Computed values

trigonal Ge2Sb2Te5 (-1% uniaxial strain along [1-100]) was studied in vdW-DF-C09, where its calculated electronic band gap equals 0.19 eV. As measured, unstrained Ge2Sb2Te5 (hexagonal, P-3m1) has an optical gap of 0.5 eV.